[r2SCAN+rVV10] Co3NCl2I (Pm): largest spin moment on one atom = 1.669 μB
[DFT-HSE06] Zr2NiS4 (Cm): calculated band gap = 0.8 eV
[DFT-r2SCAN] Li1 O6 Sc2 Ta1 (R3) (remark: doubtful): mean electron effective mass = 3.17 m_e
[SevenNet-l3i5 (machine-learned potential)] Cd4 S6 Se1 Zn3 (R3m), (0001) plane strained biaxially by -1% (remark: without LO-TO splitting): highest zone-center phonon frequency = 312 cm-1
[DFT-r2SCAN] cesium azide (CsN3) (R-3m): mean electron effective mass = 0.82 m_e
[DFT (LDA)] Al2 O1 Ti6 (Fm-3m): volume = 14 Å³/atom
[G0W0+BSE] Au1 C2 Rb1 (P4_2/mmc): binding energy of the lowest direct exciton = 0.754 eV, energy of the lowest bright exciton = 3.033 eV, refractive index at 589 nm with excitons = 2.211
[DFT-HSE06] In2 Mg3 Pd4 (P-3m1), in the Mg3Pd4Al2 lattice: calculated band gap = 0.0 eV